First-principles data

Compound  Symmetry  Case  Theory  Remark  Energy of formation [eV]
Cu2YSb2S2O4  I4/mmm, No. 139  V_{Sb}^{0}, 44-atom supercell, elemental reference states  MS0  doubtful: it includes the strain energy of another functional's geometry  2.35
CuAu3La2  Pmm2, No. 25  La_{Au}^{0} (next to 3 Au), 24-atom supercell, elemental reference states  vdW-DF3-opt1  doubtful: it includes the strain energy of another functional's geometry  1.62
YLaS2  R-3m, No. 166  V_{S}^{0}, 28-atom supercell, elemental reference states  HSE06  doubtful: it includes the strain energy of another functional's geometry  4.67
Zr5Ge2Sb  Fmmm, No. 69  Zr_{i}^{0}, 32-atom supercell, elemental reference states  PBEsol  -  4.15
Sr2Zn3Ga5  P-4m2  neutral H interstitial, 30-atom cell, from the pure elements  r2SCAN  -  -0.04
NbNaRb2OF5  I4mm, No. 107  V_{Rb}^{0}, 30-atom supercell, elemental reference states  PET-MAD-S 1.6 (machine-learned potential)  -  1.34
CoV15  Cmmm, No. 65  Vac_{V}^{0} (site 3 of 7), 32-atom supercell, Co-rich conditions  LDA  doubtful: it includes the strain energy of another functional's geometry  2.64
Ga4ZnBa2Ge3  P-4m2, No. 115  V_{Ga}^{0} (site 2 of 3), 30-atom supercell, elemental reference states  MACE-MPA-0 (machine-learned potential)  -  0.18
Zn3Hg2Se2Te3  Cm, No. 8  Hg_{Zn}^{0} (site 3 of 3), 30-atom supercell, elemental reference states  PBEsol  -  0.69
Cu2CaP2  P4/nmm, No. 129  Ca_{Cu}^{0} (5-fold site), 30-atom supercell, elemental reference states  PBEsol  doubtful: the cell, or its vacuum, may be too small for this result  1.06
AuMn2Zr3  P4/mmm, No. 123  Mn_{Zr}^{0} (13-fold site), 24-atom supercell, elemental reference states  PBEsol  doubtful: the cells may be in different spin or electronic states, so their differences needn't come from the stated change  1.20
Pb2HfRuO6  I4/m  neutral Pb vacancy, 30-atom cell, from the pure elements  r²SCAN+rVV10  doubtful: it includes the strain energy of another functional's geometry  1.87